Simulation summary

La3Zn2Sn2 intermetallic (space group Immm, orthorhombic) by MACE-MPA-0 (machine-learned potential) → arithmetic mean of the Voigt and Reuss shear moduli 24.14 GPa, Young's modulus (Voigt–Reuss–Hill average) 62.56 GPa, Poisson's ratio (Voigt–Reuss–Hill average) 0.296, speed of sound (longitudinal, polycrystalline) 3.590 km/s, v_t (polycrystal) 1.934 km/s, Debye temperature (elastic) 209.6 K